At the r²SCAN level, intermetallic Th₅Rh₂ in C2/c shows an E_f of -0.54 eV atom⁻¹.
At the r²SCAN level, intermetallic CaAg₂Zn₉ in I4₁/amd shows an E_f of -0.16 eV atom⁻¹.